DFT results

compound & system & theory & remark & activation free energy at 25 °C (largest rise from the reactants or any earlier minimum) [kJ/mol] & base-10 logarithm of the per-bond Eyring rate in s⁻¹ at 25 °C and a pre-associated etchant concentration of 1 mol L⁻¹ \\
\hline
Si–O bond cleavage in water of the SiON model cluster Si(NH$_{2}$)$_{2}$(OH)–OSiH$_{3}$ by OH⁻ accompanied by N(CH$_{3}$)$_{4}$⁺ & explicit solvation by 3 extra waters, 1 molar etchant in preassociated form, associative channel & r²SCAN-D4/SMD//B3LYP-D4 & this method missed its lab check & 50.8 & 3.9 \\